DFT results

Compound, Symmetry, Case, Theory, Remark, Result
BHF2(a) → BHF(a) + F(a) on the Ir(211) facet, -, -, RPBE//rev-vdW-DF2, "only an estimate, as no saddle converged; the reactant is unbound in this method, so this means little", activation barrier from the adsorbed reactant 0.48 eV
reactant complex of the gas-phase reaction Mo(cyclo[CH2CHCHCHCHCHCH])(CO)2 + cyclo[NHSiH2NHSiH2] → MoH(cyclo[CH2CHCHCHCHCHCH])(cyclo[NSiH2NHSiH2])(CO)2, -, singlet; second reactant: a molecular model of a silazane ring of two Si; surface modeled: silicon nitride, ωB97X-D3(BJ), -, Mo-Si distance (additional bond between the two reactants) 2.51 Å; Mo-Si Mayer bond order (additional bond between the two reactants) 0.64; Mo-H distance (additional bond between the two reactants) 1.72 Å; Mo-H Mayer bond order (additional bond between the two reactants) 0.54; C-Si distance (additional bond between the two reactants) 2.61 Å; C-Si Mayer bond order (additional bond between the two reactants) 0.13
C DB backed by three Si atoms near the 4H-SiC(0001)/Al2O3 interface, -, "1.0 Å into the 4H-SiC from interface 2, the C face, (000-1), of 4H-SiC against Al2O3, total charge 0, reaction: among the atoms of C• + H2, a step that breaks C-H and Al-H and forms C-H, Al-H and Al-H", r²SCAN+rVV10, one path at one site in one model; an end point may not be fully relaxed; the path dips below its start; the same calculation in HSE06 missed its lab check, energy of the initial state relative to the neutral dangling bond alone and H2 in the gas 1.30 eV
Si42C10O64 model of amorphous silicon oxycarbide containing 9 at.% carbon and no hydrogen, -, one triplet O2 molecule, r²SCAN on r²SCAN+rVV10 geometries, not checked against measurements; the glass is a bond-switching model; the search can miss sites where the gas takes an electron or reacts, "solution energy at the lowest site (from the free gas, negative if bound, median over 5 cells) -0.09 eV"
gas-phase reaction SnF4(PMe3) → SnF4 + PMe3, -, -, r²SCAN-D4//PBE0-D3(BJ), not checked against measurements, bond dissociation enthalpy at 298 K 142.9 kJ/mol
monoclinic HfO2, P21/c, "F on O's site next to interstitial N, charge 0, on the O site with 3 Hf at 2.04 to 2.14 Å", r²SCAN, -, "Bader charge of O (one atom 0.7 Å from the defect's centre) -0.87 e; Bader charge of Hf (one atom 1.6 Å from the defect's centre) 2.61 e; Bader charge of O (one atom 2.4 Å from the defect's centre) -1.29 e; Bader charge of Hf (mean over 2 atoms 2.7 Å from the defect's centre, the lower in value of 2 sorts there) 2.60 e; Bader charge of Hf (one atom 2.7 Å from the defect's centre, the higher in value of 2 sorts there) 2.67 e; Bader charge of O (one atom 2.7 Å from the defect's centre) -1.35 e"
amorphous SiO2 with 4.1 OH per nm², -, "tetrakis(dimethylamido)hafnium adsorbed on a full inhibitor layer of methanesulfonic acid (bound by MeSO3H + OH* → CH3SO3* + H2O; 3.4 per nm²), 1.45 nm² cell", HSE06-D3(BJ)//r²SCAN+rVV10, "not checked against measurements; one patch of a glass that a learned potential made; the adsorbed precursor has a lower state, perhaps behind a barrier; the slab has a lower form", molecular adsorption energy (negative if bound) -0.88 eV
bare Cu(111), -, "surface Cu atom (bonded to 9 Cu, and to O of the adsorbate; 0.1 Å above the adsorbate-free surface's top heavy atom; one of 2 alike) beside the adsorbed product of the step MoO2Cl2 → MoO2Cl* + Cl*, coverage 1.14 per nm²", PBEsol ΔSCF on r²SCAN+rVV10 geometries, "its lab check passed, but had no case like this; the product may have lower forms", "core-level Cu 2p3/2 binding energy (from the Fermi level, calibrated to one measured line) 932.69 eV; core-level Cu 2p3/2 binding-energy shift (relative to the substrate's own line) -0.12 eV"
phosphosilicate glass (PSG) with P:Si = 1:8 (Si32P4O74 model), -, "reaction Si-O + HF → Si-F + H-O of one molecule with one Si-O bond, average of 3 typical bonds", r²SCAN on r²SCAN+rVV10 geometries, "barely checked against measurements; the glass is a bond-switching model; probably about 0.2 eV too low, to judge by coupled cluster on molecules; at some sites a higher saddle may lie on the way", transition-state energy (relative to the free gas and the empty glass) 1.31 eV; activation barrier (from the molecule's lowest state beside the bond) 1.70 eV
HCl/β-Si3N4(10-10) adsorption system with site densities of 4.5 per nm² for NH2 and 4.5 per nm² for NH, -, "coverage 0.76 per nm², reacted: split into Cl (unbound) and H (on N), 1 Cl-H bond opened", RPBE-D3//r²SCAN+rVV10, not checked against measurements; other products may be lower, reactive adsorption energy from the gas (negative if exothermic) -1.41 eV
adsorbate-free α-Al2O3(0001), -, "ordered monolayer of the sulfonic acid C6H6O3S (R-SO3H → RSO3* + H*, R = phenyl, H* on a surface anion), grafting density 2.56 molecules/nm², 1 per simulation cell", rev-vdW-DF2, this kind of calculation missed its lab check, "monolayer thickness (from the uncoated surface's top atom to the molecules', not counting H) 4.5 Å"
pristine Si(100) in the p(2×2) asymmetric-dimer structure, -, "band of the rock of CH3 bonded to N (mixed with the rock of CH3 bonded to C; rock of CH2 bonded to C and N; the higher in wavenumber of 2 such; 3 modes per cell) at the reacting site after the step Hf(NEtMe)4 → Hf(NEtMe)3* + NEtMe*, cell area 1.2 nm²", GGA-PBEsol, not checked against measurements; the product may have lower forms, "infrared intensity (per cell, field normal to the surface) 19 km/mol"
freestanding (001)-oriented monoclinic Hf0.5Zr0.5O2 (P21/c) thin film with a thickness of 6 cation layers, -, "strained -3% along both in-plane axes, Hf and Zr on alternating atomic planes, nothing adsorbed", r²SCAN+rVV10, not checked against measurements, mean bond length of O bound to 2 cations (at the face with the lower vacuum level) 2.01 Å; mean Bader charge of O bound to 2 cations (at the face with the lower vacuum level) -1.27 e; mean bond length of O bound to 3 cations (at the face with the lower vacuum level) 2.06 Å; mean Bader charge of O bound to 3 cations (at the face with the lower vacuum level) -1.28 e; mean bond length of O bound to 4 cations (at the face with the lower vacuum level) 2.22 Å; mean Bader charge of O bound to 4 cations (at the face with the lower vacuum level) -1.35 e
"dissociative electron ionisation of an isolated TiF(OH) molecule into Ti(OH)⁺, atomic fluorine and 2 outgoing electrons", -, -, B2GP-PLYP-D3(BJ)//ωB97X-D3(BJ), not checked against measurements, thermochemical threshold energy at 0 K 13.08 eV
clean Pt(111) surface, -, "reaction [C6H15O3Si]* + Ru(tmm)(CO)3 → [C6H15O3Si]Ru(tmm)(CO)2* + CO (Ru(tmm)(CO)3 = tricarbonyl(trimethylenemethane)ruthenium) at a full inhibitor layer of trimethoxy(propyl)silane (bound by Si(nPr)(OMe)3 → SiC6H15O3* + ½ H2; 1.8 per nm²), 1.67 nm² supercell", r²SCAN+rVV10, not checked against measurements, reaction energy (from the separated reactants to the adsorbed products) 0.88 eV; reaction energy (from the separated reactants to the separated products) 1.10 eV
bare TiN(100), -, "surface Ti atom (bonded to 5 N, and to Si of the adsorbate; level with the adsorbate-free surface's top heavy atom) beside reacted SiH2Cl2 (split into ClH2Si (on Ti) and Cl (on Ti)), coverage 0.86 per nm²", PBEsol ΔSCF on r²SCAN+rVV10 geometries, "its lab check passed, but had no case like this; other products may be lower", core-level Ti 2p3/2 binding-energy shift (relative to the substrate's own line) -0.02 eV